| Crystal | System | Method | Remark | Energy barrier from the adsorbed reactants to the transition state [eV] |
|---|---|---|---|---|
| Ge(100)-(2×1) saturated with coadsorbed OH and H (one of each per dimer, OH in a same-side arrangement along the row) | etch step (*Ge)2(*GeH)Ge(OH) + HCl(g) → (*Ge)(*GeH)GeCl(OH) + *GeH (HCl breaking the Ge-Ge back bond), at the Ge that loses its 2.45 Å bond, starting from O at 1.80 Å and Ge at 2.44, 2.45, 2.52 Å, 1.28 nm² surface cell | RPBE//r²SCAN+rVV10 | r2SCAN+rVV10 missed its lab check on barriers; a higher saddle may lie on the way; a lower path may exist; a proton is already shared or passed in the adsorbed state; the saddle covers only a later part of the step | 2.11 |
| amorphous SiO2 with 4.1 OH per nm² | etch step (*O)3SiF + HCl(g) + NH3(g) → (*O)2SiClF + *OH + NH3(g) (HCl breaking the Si-O back bond, with NH3 as the proton's relay), at the Si that starts bonded to F at 1.58, O at 1.60, O at 1.61 and O at 1.63 Å, whose 1.63 Å bond breaks, 1.45 nm² cell | rev-vdW-DF2//r²SCAN+rVV10 | r2SCAN+rVV10 missed its lab check on barriers; a higher saddle may lie on the way; a proton is already shared or passed in the adsorbed state; one patch of a glass that a learned potential made; one site of one small amorphous model; the reference surface relaxed to a lower form; the saddle covers only a later part of the step; the surface is metastable, as it has a lower form | 1.43 |